{"compound": "the reaction MoO(PhEt)* → Mo(PhEt)* + O* on Mo(110)", "system": "PhEt: ethylbenzene", "method": "rev-vdW-DF2", "remark": "the saddle has no imaginary mode on a rigid slab", "TS Mo···O distance (bond cleavage) [Å]": 3.22, "net charge on the adsorbate at the saddle point (Bader partitioning) [e]": -1.75, "ZPE correction to Ea,fwd [eV]": 0.00}